Simulation summary

formula, symmetry, system, functional, remark, energy per atom referenced to the Pmn21 atomic arrangement [meV/atom]
monoclinic GaMg₂SbN₄, "Pm, monoclinic", -, PET-MAD-S 1.6 (machine-learned potential), -, 66.97
tetragonal MgHF, "I4₁md, tetragonal", -, HSE06 hybrid DFT, -, -2.580
Pb3SnS4, P4/mmm, P4/mmm order, MACE-MPA-0 (machine-learned potential), "doubtful: the cells may differ in a second way, such as a distortion that only some of them made, so their differences needn't come from the stated change", 4.573
monoclinic ordered ZnS₀.₂₅Se₀.₇₅, "Pc, monoclinic", -, Stillinger-Weber (force field), -, 1.485
CuAu-ordered InAgS₂, -, -, AM05, doubtful: it includes the strain energy of another functional's geometry, -66.24
RuPN, Pmn21, Pm order, PET-OMat-S (machine-learned potential), -, 6.141
orthorhombic PtPdB, "Fdd2, orthorhombic", -, r2SCAN+rVV10, doubtful: it includes the strain energy of another functional's geometry, -8.551
monoclinic ordered CdS₀.₇₅Se₀.₂₅, "Pm, monoclinic", -, r2SCAN meta-GGA, -, 2.123
Cu3AsS4, Pm, -, PET-OMAD-S (machine-learned potential), -, 74.12
monoclinic TiMg₂SiN₄, "Pm, monoclinic", -, HSE06 hybrid DFT, -, 25.81
Li3TaO4, Pm, -, DFT-LDA, doubtful: it includes the strain energy of another functional's geometry, 163.3
orthorhombic SnSSe, "Pmc2₁, orthorhombic", -, r2SCAN meta-GGA, doubtful: it includes the strain energy of another functional's geometry, 2.164